Simulation summary

[rev-vdW-DF2] gaseous C9H18N3O6Sb (SMILES CN(C)C(=O)[O][Sb]([O]C(=O)N(C)C)[O]C(=O)N(C)C), from the crystal with space group P21/c, 4 formula units per primitive cell: lowest harmonic wavenumber = 25 cm-1
[rev-vdW-DF2] gaseous Ni(C6H14PSe2)2 (C6H14PSe2 has SMILES CC(C)P(=[Se])([Se-])C(C)C), from the crystal with space group P21/c, 2 formula units per primitive cell: lowest harmonic wavenumber = 5 cm-1